La4Os6O19 (I23) | a learned potential, on slabs that it relaxed and DFT didn't | area-weighted surface energy of the Wulff shape (MLIP-relaxed slabs, no DFT relaxation): 1.617 J/m² | surface area share of the dominant form in the equilibrium morphology (slabs relaxed by ML potential, not DFT): 66 % | flatness of the Wulff polyhedron based on surface slabs relaxed only with a machine-learned force field: 1 | Wulff shape elongation (MLIP-relaxed slabs, no DFT relaxation): 1 | ECS sphericity from MLFF-relaxed slabs without DFT relaxation: 0.96
Ni3O4 (Cmmm) | a learned potential, on slabs that it relaxed and DFT didn't | area-weighted surface energy of the Wulff shape (MLIP-relaxed slabs, no DFT relaxation): 1.41 J/m² | surface area share of the dominant form in the equilibrium morphology (slabs relaxed by ML potential, not DFT): 39 % | flatness of the Wulff polyhedron based on surface slabs relaxed only with a machine-learned force field: 1 | Wulff shape elongation (MLIP-relaxed slabs, no DFT relaxation): 1.08 | ECS sphericity from MLFF-relaxed slabs without DFT relaxation: 0.91
Ba2IrO3 (Immm), face: (0 1 0) | a learned potential, on slabs that it relaxed and DFT didn't | area-weighted surface energy of the Wulff shape (MLIP-relaxed slabs, no DFT relaxation): 0.86 J/m² | surface area share of the dominant form in the equilibrium morphology (slabs relaxed by ML potential, not DFT): 33 % | flatness of the Wulff polyhedron based on surface slabs relaxed only with a machine-learned force field: 1.329 | Wulff shape elongation (MLIP-relaxed slabs, no DFT relaxation): 1 | ECS sphericity from MLFF-relaxed slabs without DFT relaxation: 0.88 | A({010})/A_total in the Wulff construction (slabs relaxed by MLIP only, not DFT): 0.00 %
Ba4CoNbO8 (Cmmm) | a learned potential, on slabs that it relaxed and DFT didn't | area-weighted surface energy of the Wulff shape (MLIP-relaxed slabs, no DFT relaxation): 0.82 J/m² | surface area share of the dominant form in the equilibrium morphology (slabs relaxed by ML potential, not DFT): 39 % | flatness of the Wulff polyhedron based on surface slabs relaxed only with a machine-learned force field: 1.42 | Wulff shape elongation (MLIP-relaxed slabs, no DFT relaxation): 1.086 | ECS sphericity from MLFF-relaxed slabs without DFT relaxation: 0.89